Calculated properties

Task: estimate the r²SCAN result for Ca2MgPN (P4/mmm, tetragonal).
Answer: shear elastic modulus 64.5 GPa, E-modulus 151 GPa, negative ratio of transverse to axial strain 0.17, ρ 2.67 g cm⁻³, incompressibility K 76.7 GPa and universal anisotropic index 0.12

Task: estimate the r²SCAN result for Ca4ScAg5 (P4/mmm, tetragonal).
Answer: shear elastic modulus 18.8 GPa, E-modulus 49.7 GPa, negative ratio of transverse to axial strain 0.32, ρ 5.18 g cm⁻³, incompressibility K 46.5 GPa and universal anisotropic index 0.15